Calculated properties

Q: What does DD-RSH-CAM give for the Ag interstitial in α-Si3N4 (P31c) (remark: a lower state may be missing; less sure for a partly filled d or f shell; a charge may not be stable; an unsure finite-size correction; the carriers may be the host's own; this method missed its lab check)?
A: The (-4/-5) CTL above the VBM is 6.97 eV and the (-4/-5) CTL below the CBM is 0.28 eV.

Task: estimate the scalar-relativistic CCSD(T) result for an isolated neutral As–Hf atom pair (lowest electronic state found, classical scattering, repulsive part of the potential, vs. center-of-mass energy) (remark: not checked against measurements; less sure, as one determinant describes the pair poorly).
Answer: σMT(E = 100 eV) 4.67 Å², σMT(E = 300 eV) 2.97 Å² and σMT(E = 1000 eV) 1.68 Å²

Task: estimate the r2SCAN+rVV10 result for the reaction O-H* + SiMe3(NC4H8) → O-SiMe3* + pyrrolidine (first ligand exchange) on hydroxylated α-Al2O3(0001), with 15.3 bridging OH per nm² (1.37 nm² cell).
Answer: q_Bader of the reacting O atom at the TS -1.66 e, q_Bader of the reacting H atom at the TS 0.50 e, q_Bader of the reacting Si atom at the TS 3.00 e and q_Bader of the reacting N atom at the TS -1.27 e

Q: What does ωB97X-D3(BJ) give for the gas-phase reaction HF + Si(NH2)3 → H + SiF(NH2)3 (second reactant: a molecular model of a K centre, which is a threefold Si with an unpaired electron; surface modeled: silicon nitride)?
A: The ΔS‡(298 K, 1 bar) relative to separated reactants on the doublet surface is -151.3 J/(mol K) and the ZPE(TS) − ΣZPE(isolated reactants) for the doublet path is -1.3 kJ mol⁻¹.

Q: What does HSE06 give for a Ge-vacancy complex in Si-I (charge -1, spin 3/2, about C3v symmetry, nucleus: Ge with 3 Si at 2.44 Å, part of the defect, 3.43 Å from the atom with the most spin) (remark: the ground state is unsure; the isotropic part lacks core polarization)?
A: The isotropic ⁷³Ge hyperfine constant is -95.5 MHz and the ⁷³Ge dipolar hyperfine constant T (A∥ = a_iso + 2T) is -3.94 MHz.

Q: What does transition-state theory on ωB97M-V//r2SCAN+rVV10 give for N,N-dimethylaniline adsorbed on methylated amorphous SiO2 as a model for SiOCH, with 2.8 Si–CH3 nm⁻² and 1.4 OH nm⁻² (A = 1.45 nm², P = 10 Pa) (remark: not checked against measurements; one patch of a glass that a learned potential made; the slab may have a lower form)?
A: The log10(equilibrium coverage) of the molecularly adsorbed species at 250 °C, as a fraction of sites and with reactions neglected is -5.5.

Task: estimate the r2SCAN+rVV10 result for a surface Ni atom (bonded to 6 Al and 4 Ni, and to Ta of the adsorbate; 0.1 Å below the adsorbate-free surface's top heavy atom) beside intact adsorbed TaF5 on bare NiAl(110) (coverage 1.08 per nm²).
Answer: shortest Ni-Al bond distance 2.42 angstrom, Ni-Al bond length (max) 2.53 angstrom, minimum Ni–Ni bond length 2.78 angstrom, longest Ni-Ni bond distance 2.90 angstrom and Ni(surface)-Ta(adsorbate) bond distance 2.48 angstrom

Task: estimate the HSE06 result for the complex formed by a substitutional B impurity at the C site and a substitutional O impurity at the C site in 4H-SiC (lowest-energy structure taken separately for each charge) (remark: not checked against measurements).
Answer: relaxation volume for q = -1, EF at the VBM 7.6 Å3, relaxation volume in charge state -1 with the Fermi level at the conduction band minimum 7.2 Å3, rate of change of the formation energy with equibiaxial tensile strain in (001), charge -1, Fermi level at the top of the valence band -118 meV/%, strain derivative of the defect formation energy for uniaxial stress along [100] (tensile strain positive), charge state -1, EF at the VBM, minimum over defect orientations -128 meV/% and max. dE_f/dε over orientations (uniaxial stress ∥ [100], tensile ε > 0, q = -1, EF = E_VBM) 108 meV/%

Q: What does PBEsol ΔSCF on r2SCAN+rVV10 geometries give for an O atom (bonded to C; one of 6 alike) of intact adsorbed dicobalt hexacarbonyl tert-butylacetylene on Ir(111) slab with a p(2×2) array of O adatoms in threefold fcc positions (¼ monolayer) (adsorption density 0.98 nm⁻²) (remark: not checked against measurements; at best metastable, as a reacted form is lower; a charge-transfer final state, so the main line may lie higher)?
A: The core-level O 1s binding-energy shift (relative to O bonded to C in gaseous CCTBA, after adding the adsorbate-free surface's work function) is -0.56 eV.

Task: estimate the transition-state theory on HSE06-D3(BJ)//r2SCAN+rVV10 (no better than guessing on published processes) result for the initial uptake of bis(ethylcyclopentadienyl)ruthenium after the inhibitor trimethoxy(propyl)silane (100 Pa; a layer with a one-molecule gap in each cell wherever it stays) on amorphous WO3 with 4.1 OH per nm² (a model of tungsten's native oxide) versus methylated amorphous SiO2 (a model of SiOCH), with 2.8 Si-CH3 and 1.4 OH per nm² (precursor at 10 Pa) (remark: r2SCAN+rVV10 missed its lab check on sticking probabilities; first steps on ideal surfaces, not a film's selectivity; one patch of a glass that a learned potential made; the slab may have a lower form; this approach missed its lab check on selectivity; uptake on SiOCH may be too high; uptake on oxidised W is rough).
Answer: log10 of the uptake rate on oxidised W over that on SiOCH at 250 °C 10.4 and log10 of the uptake rate on oxidised W over that on SiOCH at 350 °C 8.5

Q: What does rev-vdW-DF2//r2SCAN+rVV10 give for SiMe3(NHSiMe3) adsorbed on a free monolayer of MoS2 (not dissociated, surface concentration 0.72E14 cm-2) (remark: not checked against measurements)?
A: The energy of adsorption, negative when adsorption is favorable is -0.53 eV.

Q: What does PBEsol ΔSCF on r2SCAN+rVV10 geometries give for a surface Si atom (bonded to 2 Co, and to 2 Cl and Ta of the adsorbate; 0.9 Å above the adsorbate-free surface's top heavy atom) beside reacted TaCl5 (split into Cl3Ta (on Co and Si), Cl (on Si) and Cl (on Co and Si)) on bare CoSi2(111) slab whose topmost trilayer is Si–Co–Si (adsorption density 0.91 nm⁻²) (remark: its lab check passed, but had no case like this; other products may be lower)?
A: The Si 2p3/2 XPS peak position on a Fermi-referenced binding-energy scale calibrated with one measured line is 100.30 eV and the Si 2p3/2 binding energy shift relative to the substrate peak is 0.72 eV.

Task: estimate the r2SCAN result for fluorine substituting for oxygen in amorphous indium gallium zinc oxide (In:Ga:Zn = 1:1:4) (at an O position whose bonds to Zn were 1.94, 1.99, 2.01 and 2.02 Å long before the defect was created) (remark: a learned potential made the glass; not checked against measurements; one site in one model; may include the glass's own relaxation; in a larger cell the conduction band may take its electrons).
Answer: (+1/-1) CTL below the CBM -0.88 eV

Q: What does r2SCAN give for a substitutional Ge impurity at the N site in wurtzite GaN (P63mc) (total magnetization (μB): 3 for q = +2, 2 for q = +1, metastable minimum for q = +1) (remark: the carrier changes its orbital on the way; such barriers missed their lab check, and real ones can be far lower)?
A: The Marcus-theory energy barrier to electron capture, initial charge +2 is 1.30 eV, the classical hole trapping barrier from configuration-coordinate potential energy curves, defect charge +1 before capture is 0.01 eV and the Marcus activation energy for hole capture by the defect in charge state +1 is 0.01 eV.

Q: What does TASK on r2SCAN geometries give for SnO2 (P42/mnm) with F on 1.04% of the O sites (5.7×10²⁰ cm⁻³) (periodic array of neutral dopants, at the undoped r2SCAN lattice, no spin-orbit coupling) (remark: not checked against measurements)?
A: The band velocity at the Fermi surface normalized to the undoped band's (corrected for the dopant array's band folding) is 1, the Fermi-surface spectral weight of the unfolded band is 98 %, the fluorine admixture in the band at the Fermi energy is 0.4 % and the contribution of the replaced host atom to the band at the Fermi surface before doping is 0.5 %.

Task: estimate the rev-vdW-DF2//r2SCAN+rVV10 result for the etch step *CoCl + *Cl → CoCl2(g) (the Co is an adatom, and takes Cl from the terrace) on Co(0001) with 7.1 Cl/nm² on the terrace (surface area of 0.84 nm² per cell) (remark: not checked against measurements).
Answer: ΔE_reaction (product adsorbed, most stable form found) -0.50 eV